Calculated properties

compound	symmetry	theory	result
AgF$_{4}$Pb	No. 140	r2SCAN meta-GGA	enthalpy of formation -1.96 eV atom⁻¹
Ta3Mo5	P2/m	r2SCAN meta-GGA	orbital-resolved DOS at E$_{F}$ for Ta 5d (eV⁻¹ per Ta atom) 0.40; orbital-resolved DOS at E$_{F}$ for Mo 4d (eV⁻¹ per Mo atom) 0.39
In$_{2}$K$_{3}$O$_{6}$Sc	No. 12	r2SCAN meta-GGA	conduction-band density-of-states effective mass 0.40 mₑ; effective density of states at the conduction band edge at 300 K 6.2e+18 cm⁻³; CB1–CB2 separation 2.01 eV; effective hole mass 3.0 mₑ; valence-band density-of-states effective mass 5.2 mₑ; N$_{V}$ (300 K) 3e+20 cm⁻³
CuMgNaS$_{2}$	No. 13	HSE06 hybrid DFT	calculated minimum vertical gap between the valence and conduction bands 3.77 eV; calculated band-gap energy (incl. SOC) 3.58 eV
La3NiRh2In2Sn	Amm2	r2SCAN meta-GGA	d$_{NN}$(Ni–Sn) 2.70 Å; d$_{NN}$(Ni–In) 2.78 Å; d$_{NN}$(Rh–Sn) 2.90 Å; d$_{NN}$(La–Rh) 3.05 Å
H$_{6}$HgK$_{2}$Zn$_{2}$	No. 2	r2SCAN meta-GGA	conduction-band density-of-states effective mass 1.6 mₑ; effective density of states at the conduction band edge at 300 K 5.3e+19 cm⁻³; CB1–CB2 separation 0.33 eV; effective hole mass 1.3 mₑ; valence-band density-of-states effective mass 3.2 mₑ; N$_{V}$ (300 K) 1.4e+20 cm⁻³
Cd$_{3}$GeO$_{5}$	No. 129	r2SCAN shifted to the HSE06 gap	refractive index in the long-wavelength limit 2.01; high-frequency dielectric constant ε$_{∞}$ 4.06; 589 nm refractive index 2.12; Δn (long-wavelength limit) 0.005; optical anisotropy Δn (589 nm) 0.004; direct absorption onset at α = 1 μm⁻¹ 2.71 eV
Na2PaTe3	C2/m	r2SCAN+rVV10	max. atomic-sphere spin moment m$_{s}$ 1.07 Bohr magnetons
Cs$_{5}$F$_{2}$O$_{4}$Sb	No. 38	r2SCAN+rVV10 shifted to the HSE06 gap	refractive index along the a axis at 589 nm 1.67; refractive index along the b axis at 589 nm 1.67; refractive index along the c axis at 589 nm 1.66
MnNiO$_{7}$P$_{2}$	No. 5	r2SCAN+U	shear modulus G 57.6 GPa; Young's modulus 152 GPa; Poisson coefficient 0.32; volumetric mass density 3.97 g/cm³; bulk modulus B 135 GPa; universal anisotropy index A^U 0.96
Ca$_{2}$Cu$_{3}$Ga$_{5}$	No. 72	r2SCAN meta-GGA	hyperbolic spectral bandwidth Δ(ħω) 0.00 eV; mean interband ε″ (800–2500 nm) 32
CuIn$_{5}$Te$_{8}$	No. 5	r2SCAN+rVV10	average Bader volume of Cu 17.3 Å^3; average Bader volume of In 24.6 Å^3; average Bader volume of Te 41.9 Å^3